Calculated properties

Within PBEsol, AlInP2 (P-4m2) is found to have a volume per atom of 22.8 Å3/atom.